Calculated properties

P21/c Hf0.5Zr0.5O2 with 6.25% of the cations replaced by Gd and 6.25% by Ta, fully relaxed Hf14Zr14Gd2Ta2O64 supercell, one special quasi-random structure by r2SCAN+rVV10 => ρ 8.147 g/cm3, effective polar phonon frequency ω_eff 339 cm^-1
a free-standing (112) film of 8 cation layers cut from tetragonal (P42/nmc) ZrO2, indexed on a 3.6 × 3.6 × 5.2 Å cell, with 2 H2O taken up on each face per 37 Å² cell by one-shot HSE06 on r2SCAN+rVV10 orbitals and geometries (remark: the same calculation in r2SCAN+rVV10 missed its lab check; it may have no barrier to the lower form; only metastable) => surface energy γ (mean of both faces, relative to the crystal and free H2O at 0 K) 0.1 J m⁻², E_ads per H2O on the clean slab (negative if exothermic) -1.744 eV
B2 LuMg, structure optimized with r2SCAN by LAK => average Fermi velocity 6.09 ×10⁵ m/s
baddeleyite-type HfO2, Ti_Hf–N_i pair, global-minimum configuration found for each charge state by DD-r2SCAN (remark: not checked against measurements) => lowest eigenvalue of the elastic dipole tensor in charge state +1, with the Fermi level at the VBM (positive for lattice expansion) -8.7 eV, middle eigenvalue of the elastic dipole tensor, charge state +1, EF at the valence band maximum (positive for lattice expansion) -1.4 eV, elastic dipole tensor, max. principal value (q = +1, EF at VBM, > 0 for expansion) 0.9 eV
SiN on Si-terminated Mo3Si(110) by r2SCAN+rVV10//rev-vdW-DF2 (remark: the same calculation in rev-vdW-DF2 missed its lab check) => formation energy relative to NH3(g), SiH4(g) and H2(g) -0.30 eV
Br–Sb pair (neutral atoms, isolated), lowest state found, head-on (180° c.m. scattering), c.m. energies by scalar-relativistic ωB97M-V (remark: not checked against measurements) => closest-approach distance at 1 eV 1.957 Å, closest-approach distance at 3 eV 1.875 Å, closest-approach distance at 10 eV 1.704 Å, closest-approach distance at 30 eV 1.477 Å, closest-approach distance at 100 eV 1.181 Å, closest-approach distance at 300 eV 0.924 Å
peroxide defect formed by hole self-trapping (charge state +2) in amorphous In-Ga-Zn-O (In:Ga:Zn = 1:1:2), within a few Å of an O site at the valence band maximum, originally coordinated to four Zn atoms at 1.93, 1.97, 1.98 and 2.04 Å by hybrid DFT (HSE06) (remark: a learned potential made the glass; not checked against measurements, and a related check on crystals missed; one site in one model) => (0/+2) charge transition level below the CBM 1.74 eV, (0/+2) charge transition level above the VBM 0.82 eV
gaseous Ir(CNMe), name: (methyl isocyanide)iridium by CCSD(T)//ωB97X-D3(BJ) (remark: not checked against measurements; includes a large, rough spin-orbit shift) => vertical EA 0.52 eV, adiabatic electron affinity (AEA) 1.12 eV, vertical detachment energy of the anion 1.34 eV